formula & space group & case & method & atomic volume [Å3/atom] \\
\hline
In₂PTe & Imma, no. 74 & at p = 6 GPa & LDA & 22.6 \\
Al₂B₂N₃Sb & Amm2, no. 38 & - & LDA & 13.7 \\
Ta2W2Se7Te & P1 & - & r²SCAN+D3(BJ) & 21.9 \\
Ge₂Pt₃Zn₃ & R3m, no. 160 & - & RPBE & 17.6 \\